Simulation summary

We ran DFT-PBEsol on a neutral Sb antisite on the Cu site in SrCuSb (P63/mmc, hexagonal) (24-atom supercell, referenced to the pure elements) and found that its E_f is 0.99 eV.
When a neutral vacant B site (site 1 of 2) in BN (P-6m2, hexagonal) (in the boron-rich limit, using a cell of 48 atoms) is calculated with rev-vdW-DF2, the E_f is 10.03 eV.
When a neutral N vacancy (next to 1 Ge and 2 Si) in Ge3Si3N8 (P31c) (28-atom cell, from the pure elements) is calculated with DFT (LDA) (remark: doubtful: it includes the strain energy of another functional's geometry), the E_f is 4.94 eV.
We ran DFT (r2SCAN) on a neutral Sb antisite on the P site in ordered InP0.75Sb0.25 (P-43m, cubic) (32-atom supercell, referenced to the pure elements) and found that its E_f is 0.34 eV.
When a neutral Ti vacancy in C54 TiSi2 (Fddd) (under +2.4% of biaxial strain in the (001) plane, 36-atom cell, Si-rich) is calculated with DFT (r2SCAN) (remark: doubtful: it includes the strain energy of another functional's geometry), the E_f is 2.72 eV.
We ran DFT (r2SCAN) on a neutral vacant Hf site in Ti3HfCN3 (R3m, rhombohedral) (32-atom supercell, referenced to the pure elements) and found that its E_f is 4.68 eV.
When a neutral vacant Al site (site 2 of 2) in beta-AlF3 (in the fluorine-rich limit, using a cell of 24 atoms) is calculated with PBE+D3(BJ) (remark: doubtful: it includes the strain energy of another functional's geometry), the E_f is 3.09 eV.
When a neutral Mg antisite on the Sn site in MgSn2Br6 (P-31m, trigonal) (27-atom supercell, referenced to the pure elements) is calculated with DFT (LDA), the E_f is -2.21 eV.
We ran DFT (LDA) on a neutral vacant S site in a sheet of ordered PtS0.5Te0.5 (36-atom supercell, referenced to the pure elements) and found that its E_f is 2.09 eV.
When neutral H in an interstitial position in FeNiF4 (Cmmm, orthorhombic) (24-atom supercell, referenced to the pure elements) is calculated with DFT-PBE, the E_f is 1.55 eV.
We ran DFT-PBEsol on a neutral vacant N site (site 5 of 6) in GaSc5N6 (Pm, monoclinic) (24-atom supercell, referenced to the pure elements) and found that its E_f is 2.71 eV.
We ran PET-OMat-S (machine-learned potential) on neutral H in an interstitial position in MoTaS4 (P-6m2, hexagonal) (24-atom supercell, referenced to the pure elements) (remark: doubtful: it includes the strain energy of another functional's geometry) and found that its E_f is -0.13 eV.
We ran DFT (LDA) on a neutral B vacancy in AlB2N3 (Cm) (36-atom cell, from the pure elements) (remark: doubtful: it includes the strain energy of another functional's geometry) and found that its E_f is 9.01 eV.
When a neutral Li-on-Ta antisite in Li3TaO4 (Pmn21) (32-atom cell, from the pure elements) is calculated with SevenNet-l3i5+D3(BJ) (machine-learned potential), the E_f is 12.39 eV.
We ran DFT (LDA) on a neutral Mg self-interstitial in SrMgSe2 (R-3m, rhombohedral) (28-atom supercell under -1.5% (0001) biaxial strain ({111} of the parent cubic lattice), pure-element chemical potentials) (remark: doubtful: it includes the strain energy of another functional's geometry) and found that its E_f is 2.83 eV.
We ran DFT-PBEsol on a neutral vacant C site (3-fold site) in WSiC2 (R3m, rhombohedral) (28-atom supercell, referenced to the pure elements) and found that its E_f is 1.17 eV.